Relaxed structures from a DFT study of interstitial O near the interface of amorphous HfO2 on amorphous InGa3Zn2O8

They can include metastable forms and reference structures, such as a clean host or a free molecule. Learned potentials proposed many of the starting structures, and made any amorphous part.

A periodic cell (Ga30Hf40In10O161Zn20, charge +2, net moment 2 μB), relaxed in HSE06:
261
Lattice="11 0 0 0 11 0 0 0 25.96" pbc="T T T"
O 6.285 8.421 0.011
Ga 0.893 4.836 0.194
O 0.679 1.342 0.396
Ga 1.825 9.367 0.572
O 4.301 0.003 0.665
O 4.529 5.745 0.746
O 10.306 5.833 0.928
O 0.514 8.096 0.855
O 3.459 8.472 0.916
Zn 4.803 1.895 1.02
In 9.788 2.467 1.117
O 7.756 9.977 1.278
Zn 7.336 0.861 1.691
O 1.855 5.531 1.665
O 7.206 5.871 1.707
Zn 7.107 7.986 1.772
In 9.822 9.822 1.819
O 1.074 10.389 1.951
Ga 1.439 1.313 2.143
O 6.255 2.643 2.147
Zn 5.733 4.596 2.098
Ga 4.52 9.794 2.098
O 3.184 2.05 2.193
Ga 0.538 6.79 2.267
O 9.044 7.797 2.337
O 0.624 3.061 2.369
O 9.373 0.875 2.461
Ga 8.912 5.644 2.544
In 3.484 6.789 2.468
O 8.938 3.756 2.56
Zn 2.658 3.865 2.714
O 5.241 8.103 2.854
O 5.798 0.074 2.957
O 1.74 7.875 3.15
O 4.249 4.947 3.389
O 10.61 5.823 3.542
O 3.369 10.189 3.487
Zn 7.583 2.89 3.626
Zn 4.076 1.029 3.713
Ga 1.53 9.684 3.723
Ga 0.175 4.096 3.861
O 10.305 9.675 3.969
O 1.178 0.792 4.064
O 8.201 6.099 4.297
In 10.09 0.82 4.485
In 9.057 8.005 4.477
Ga 6.762 10.693 4.45
O 1.903 4.311 4.566
Ga 5.457 7.933 4.704
O 7.105 8.934 4.683
O 8.022 1.03 4.905
O 3.479 6.949 4.882
O 10.273 2.989 5.014
O 6.628 3.613 5.094
Ga 3.456 5.11 5.161
O 3.687 2.018 5.258
Ga 7.208 5.254 5.533
O 1.612 9.366 5.581
O 5.888 6.493 5.713
O 5.862 0.305 5.936
In 1.895 1.329 5.978
Zn 5.062 2.974 6.134
Ga 2.773 8.099 6.097
O 4.579 8.762 6.331
O 9.727 7.971 6.436
O 10.795 0.381 6.548
Ga 7.414 1.207 6.717
Zn 0.008 9.387 6.672
Ga 10.442 3.471 6.769
O 4.065 4.587 6.844
Ga 4.733 10.462 7.077
O 1.038 2.697 7.293
O 10.505 5.213 7.266
O 7.898 5.291 7.269
O 3.022 0.094 7.363
Zn 5.66 7.301 7.408
O 9.054 2.417 7.514
O 6.277 2.394 7.562
Ga 9.079 6.707 7.589
O 2.057 7.508 7.685
O 8.265 10.863 7.739
Ga 9.863 0.757 8.136
Zn 0.936 5.978 8.147
O 7.384 7.756 8.219
In 7.649 3.688 8.622
O 5.734 10.509 8.606
O 0.416 9.852 8.673
Ga 4.228 4.74 8.757
Ga 7.397 9.531 8.802
Zn 1.872 2.677 8.942
O 4.551 6.728 8.902
Ga 2.2 10.409 8.857
Zn 5.422 1.602 9.199
O 3.797 2.969 9.221
O 10.181 6.997 9.166
Ga 2.838 7.476 9.418
O 2.371 5.551 9.524
O 6.005 4.694 9.632
O 3.429 9.255 9.595
O 1.961 0.838 9.957
O 9.915 1.129 9.968
O 7.152 2.115 10.041
Ga 10.686 8.716 9.969
O 8.9 9.466 10.072
In 6.278 6.713 10.224
O 8.859 4.271 10.296
O 6.336 8.906 10.477
O 1.166 3.275 10.644
Ga 9.521 5.955 10.594
O 1.329 7.842 10.608
Ga 4.801 9.989 10.703
O 4.775 0.806 10.837
Zn 0.47 0.342 11.008
Ga 8.329 1.088 10.992
O 8.143 6.988 11.121
Ga 1.808 4.972 11.249
In 3.234 2.07 11.292
Zn 7.105 3.498 11.491
In 10.348 3.097 11.639
Ga 7.892 8.944 11.578
O 10.912 5.39 11.66
O 3.354 4.082 11.845
O 10.983 9.543 11.814
O 5.126 6.602 11.974
O 7.625 10.872 12.156
O 8.511 2.378 12.363
O 4.435 9.486 12.431
Ga 1.079 8.066 12.495
O 10.895 1.188 12.618
Ga 4.673 5.001 12.649
O 2.043 6.321 12.818
O 2.616 1.082 13.001
O 6.032 3.822 13.025
Zn 5.606 8.134 13.148
O 8.662 4.997 13.276
O 7.495 8.48 13.277
Zn 10.257 10.5 13.348
O 0.626 3.624 13.363
O 7.829 5.819 13.495
O 10.537 7.428 13.496
Zn 3.265 10.339 13.611
Hf 0.293 5.541 13.83
Hf 7.163 0.623 14.103
O 2.046 8.622 14.051
Hf 1.18 1.839 14.198
Zn 8.92 7.926 14.414
O 4.294 5.188 14.5
O 8.798 10.503 14.63
Hf 3.184 6.96 14.731
O 5.411 1.761 14.865
O 4.981 7.846 14.964
Hf 5.611 3.774 15.148
O 0.443 10.902 15.08
O 10.507 2.269 15.334
O 1.649 5.721 15.307
O 6.129 10.383 15.283
O 8.048 1.889 15.392
O 10.102 5.355 15.492
O 3.094 10.579 15.541
O 2.377 2.599 15.606
O 7.283 4.679 15.728
Hf 9.692 0.642 16.069
Hf 9.1 3.655 16.055
O 8.064 7.755 16.108
Hf 1.452 9.429 16.245
Hf 4.689 0.489 16.361
Hf 6.234 8.62 16.437
O 2.73 7.737 16.57
O 10.94 7.827 16.693
Hf 0.573 5.901 17.023
O 5.288 3.876 17.143
O 0.073 3.809 17.201
Hf 1.993 2.97 17.447
O 10.309 10.198 17.43
O 5.546 7.088 17.608
O 4.89 9.704 17.622
O 6.115 1.113 17.68
O 9.503 1.702 17.841
Hf 6.852 5.454 17.83
Hf 9.178 8.333 17.793
O 3.598 1.691 17.891
O 8.514 4.14 17.855
O 7.544 9.579 17.894
O 2.22 4.929 17.964
O 2.211 9.938 17.955
Hf 3.656 8.045 18.441
O 1.09 1.511 18.529
O 8.265 6.704 18.677
Hf 5.366 2.7 18.866
O 10.784 5.66 18.941
Hf 10.137 3.51 19.034
O 1.72 7.532 19.113
Hf 10.293 0.32 19.173
Hf 6.641 10.936 19.297
Hf 2.809 0.329 19.39
O 6.233 4.59 19.49
O 3.869 6.347 19.643
O 10.145 8.328 19.585
O 7.049 2.005 19.861
Hf 1.822 5.623 19.935
O 4.766 0.869 19.993
O 3.534 9.386 20.062
O 8.559 10.725 20.09
O 0.926 3.746 20.2
O 0.902 10.66 20.236
O 10.056 1.934 20.432
O 8.996 4.414 20.407
O 4.257 3.376 20.452
Hf 9.476 6.42 20.505
Hf 0.924 8.681 20.63
O 6.278 9.746 20.936
O 2.475 1.498 21.111
Hf 4.741 5.29 21.219
Hf 7.56 3.281 21.333
O 0.418 6.681 21.32
O 8.104 7.646 21.339
Hf 0.687 2.186 21.547
O 2.691 5.554 21.756
Hf 8.211 9.593 21.823
Hf 4.496 9.029 21.893
O 6.637 4.921 22.026
O 5.321 7.154 22.001
O 10.352 9.384 21.985
Hf 4.267 1.983 22.061
O 2.363 8.38 22.105
O 6.255 2.142 22.544
O 9.133 5.724 22.562
O 4.331 10.945 22.551
O 8.729 2.773 22.903
O 4.263 3.955 22.924
Hf 7.25 6.691 22.997
O 0.554 3.43 23.085
Hf 1.692 6.733 23.115
O 0.504 0.904 23.237
O 7.148 8.746 23.431
O 8.758 10.703 23.496
Hf 9.741 4.292 23.814
Hf 10.758 10.12 23.797
O 3.216 1.686 24.016
O 0.438 8.185 24.008
O 4.282 8.901 24.03
Hf 7.14 2.227 24.448
O 3.143 6.337 24.426
O 0.332 5.761 24.495
O 5.817 5.971 24.49
Hf 3.975 10.835 24.581
O 6.143 0.312 24.726
Hf 1.327 2.162 24.691
Hf 4.185 4.484 24.816
O 8.431 6.805 24.792
O 8.077 4.002 24.976
O 1.944 10.302 24.966
Hf 7.547 9.923 25.125
O 5.464 3.011 25.423
Hf 10.233 7.337 25.401
Hf 4.654 7.454 25.399
O 10.715 3.475 25.506
O 2.365 3.812 25.476
O 9.679 9.427 25.51
Zn 7.29 5.53 25.807
O 8.273 1.374 25.902

A periodic cell (Ga30Hf40In10O160Zn20), relaxed in r2SCAN:
260
Lattice="11 0 0 0 11 0 0 0 25.96" pbc="T T T"
O 6.325 8.433 0.005
Ga 0.874 4.907 0.21
O 0.635 1.397 0.425
Ga 1.816 9.385 0.579
O 4.277 0.028 0.668
O 4.513 5.787 0.719
O 0.645 7.991 0.775
O 3.471 8.507 0.925
Zn 4.734 1.927 1.02
O 10.257 5.86 0.976
In 9.723 2.527 1.15
O 7.68 10.028 1.346
Zn 7.27 0.921 1.737
O 1.822 5.546 1.708
O 7.19 5.924 1.688
Zn 7.095 8.018 1.804
In 9.766 9.917 1.868
O 0.988 10.388 1.94
O 6.2 2.646 2.147
Zn 5.751 4.609 2.069
Ga 4.508 9.815 2.115
Ga 1.359 1.353 2.186
O 3.121 2.07 2.2
Ga 0.469 6.799 2.305
O 9.09 7.873 2.307
In 3.45 6.829 2.445
O 9.327 0.939 2.498
O 0.536 3.089 2.495
O 8.796 3.743 2.61
Ga 8.869 5.612 2.557
Zn 2.578 3.888 2.7
O 5.26 8.119 2.855
O 5.732 0.103 2.999
O 1.649 7.902 3.186
O 4.262 4.922 3.306
O 3.303 10.206 3.46
O 10.531 5.819 3.596
Zn 3.992 1.039 3.741
Zn 7.466 2.862 3.703
Ga 1.458 9.723 3.744
O 10.268 9.745 4.031
O 1.153 0.8 4.089
Ga 0.167 4.133 4.065
O 8.046 6.18 4.222
In 9.046 8.02 4.466
Ga 6.697 10.667 4.48
In 10.051 0.911 4.563
O 1.938 4.41 4.561
O 3.54 6.971 4.741
Ga 5.473 7.853 4.726
O 7.083 8.91 4.711
O 7.948 1.025 4.903
O 6.487 3.679 5.105
Ga 3.587 5.116 5.064
O 10.277 2.994 5.193
O 3.618 2.077 5.262
Ga 7.247 5.263 5.57
O 1.621 9.366 5.586
O 5.81 6.384 5.796
O 5.812 0.26 5.979
Ga 2.76 8.051 6.016
In 1.84 1.373 6.061
Zn 5.014 2.911 6.197
O 4.549 8.706 6.311
O 9.725 7.969 6.413
O 10.85 0.369 6.598
Zn 0.01 9.363 6.643
Ga 7.427 1.12 6.772
O 10.962 5.249 6.788
O 3.69 4.642 6.877
Ga 10.304 3.51 7.066
O 8.314 5.121 7.066
Ga 4.686 10.385 7.108
O 2.992 0.081 7.372
O 1.06 2.821 7.384
Zn 1.759 5.217 7.375
Ga 9.649 6.428 7.379
O 8.97 2.158 7.455
O 6.259 2.341 7.537
O 2.082 7.244 7.503
Zn 5.477 7.231 7.489
O 8.259 10.672 7.747
Ga 9.848 0.588 8.2
O 7.211 7.58 8.29
O 0.351 9.754 8.641
O 5.711 10.285 8.612
In 7.729 3.659 8.657
Ga 4.192 4.69 8.831
Ga 7.394 9.338 8.798
Ga 2.131 10.355 8.843
O 4.454 6.689 9.033
Zn 1.713 2.619 9.1
O 3.771 2.867 9.131
O 9.819 3.998 9.055
O 6.029 4.748 9.113
O 10.083 6.916 9.141
Zn 5.484 1.578 9.172
Ga 2.686 7.318 9.296
O 2.341 5.344 9.47
O 3.331 9.13 9.475
Ga 10.654 8.574 9.944
O 1.913 0.752 9.975
O 9.904 0.949 10.039
O 7.151 2.192 10.009
In 6.511 6.569 10.098
O 8.897 9.242 10.126
Ga 9.866 5.422 10.209
O 6.436 8.811 10.542
Ga 4.797 9.808 10.521
O 1.27 7.733 10.551
O 4.809 0.63 10.679
O 1.369 3.067 10.943
O 8.163 5.423 10.922
Ga 8.301 1.259 10.962
Zn 0.468 0.343 11.131
In 3.392 2.031 11.157
Ga 1.96 4.885 11.297
O 0.022 5.14 11.629
O 3.656 4.098 11.655
Ga 7.876 9.247 11.675
O 0.038 9.546 11.823
O 5.517 6.469 11.915
O 7.588 0.015 12.186
In 10.646 2.982 12.246
O 4.429 9.238 12.264
O 8.662 2.34 12.412
Ga 1.154 8.049 12.428
Zn 7.91 4.261 12.458
Ga 4.955 4.916 12.573
O 2.082 6.301 12.752
O 0.318 1.101 12.967
O 3.189 1.112 12.979
Zn 5.741 8.026 13.063
O 7.713 8.182 13.101
O 6.244 3.814 13.282
O 10.64 7.416 13.396
Zn 3.504 10.242 13.519
Zn 10.394 10.355 13.471
O 1.158 3.632 13.636
O 9.473 4.426 13.722
Hf 0.218 5.528 13.84
O 2.15 8.646 13.985
Hf 7.39 0.957 14.108
Hf 1.92 1.884 14.269
O 4.262 5.266 14.309
Zn 9.031 7.673 14.442
Hf 3.178 6.942 14.627
O 8.844 10.771 14.65
O 4.977 7.919 14.865
O 5.746 1.913 15.028
O 0.237 10.419 15.186
O 6.178 10.526 15.186
O 8.598 2.213 15.295
Hf 5.336 3.857 15.27
O 1.636 5.772 15.3
O 3.005 10.919 15.334
O 3.233 2.853 15.55
O 10.061 5.945 15.625
O 7.07 4.979 15.723
Hf 8.943 4.207 15.795
O 0.747 1.799 15.935
Hf 9.97 0.816 16.102
O 8.079 8.007 16.051
Hf 1.591 9.42 16.168
Hf 4.712 0.615 16.304
Hf 6.197 8.76 16.328
O 2.755 7.681 16.558
O 0.01 8.089 16.817
O 10.971 4.015 16.956
Hf 0.642 6.159 17.035
Hf 1.897 2.978 17.228
O 5.293 4.004 17.268
O 4.72 9.77 17.38
O 5.516 7.206 17.575
O 9.921 10.4 17.563
O 6.039 1.158 17.737
O 8.444 4.284 17.741
Hf 9.096 8.493 17.793
O 3.523 1.763 17.893
O 9.594 1.849 17.88
Hf 6.785 5.555 17.893
O 2.112 10.146 17.892
O 2.16 4.853 17.996
O 7.328 9.576 18.025
Hf 3.696 8.072 18.409
O 1.079 1.822 18.709
O 8.214 6.822 18.676
Hf 5.291 2.782 18.916
Hf 10.107 3.646 18.878
O 10.764 5.757 18.876
O 1.718 7.563 19.04
Hf 10.191 0.477 19.263
Hf 6.589 0.015 19.374
Hf 2.718 0.485 19.377
O 6.163 4.683 19.576
O 3.881 6.403 19.627
O 10.122 8.404 19.579
O 7.001 2.089 19.872
Hf 1.815 5.656 19.918
O 4.692 0.951 20.043
O 3.524 9.444 19.995
O 8.895 4.511 20.25
O 0.85 10.737 20.193
O 8.49 10.823 20.165
O 0.76 3.953 20.34
Hf 9.464 6.478 20.444
O 9.911 2.104 20.488
O 4.155 3.451 20.469
Hf 0.904 8.747 20.552
O 6.24 9.821 21.029
O 2.381 1.602 21.175
Hf 4.749 5.338 21.224
Hf 7.632 3.331 21.33
O 0.407 6.774 21.285
O 8.097 7.704 21.334
Hf 0.594 2.363 21.561
O 2.684 5.639 21.748
Hf 4.426 9.081 21.869
Hf 8.196 9.64 21.872
O 5.327 7.219 21.999
O 10.331 9.489 21.975
Hf 4.21 2.042 22.069
O 6.636 4.934 22.067
O 2.326 8.461 22.087
O 9.138 5.7 22.446
O 6.226 2.184 22.528
O 4.228 10.991 22.54
O 4.237 4.015 22.935
O 8.698 2.865 22.983
Hf 7.275 6.705 22.962
Hf 1.659 6.798 23.093
O 0.481 3.53 23.165
O 0.453 0.984 23.259
O 7.278 8.728 23.532
O 8.736 10.789 23.532
Hf 10.729 10.193 23.798
Hf 9.651 4.439 23.925
O 0.355 8.231 23.975
O 4.289 8.951 24.02
O 3.174 1.745 24.052
Hf 7.104 2.239 24.436
O 3.128 6.407 24.404
O 0.333 5.829 24.529
O 5.82 6.016 24.474
Hf 3.926 10.885 24.578
O 6.076 0.334 24.685
Hf 1.269 2.229 24.706
O 8.543 6.531 24.711
Hf 4.15 4.53 24.83
O 1.903 10.322 24.967
O 8.045 3.939 25.132
Hf 7.527 10.024 25.184
O 5.42 3.039 25.426
Hf 10.217 7.403 25.43
Hf 4.669 7.502 25.375
O 2.339 3.87 25.502
O 10.681 3.542 25.566
O 9.65 9.451 25.558
Zn 7.219 5.524 25.807
O 8.21 1.293 25.892
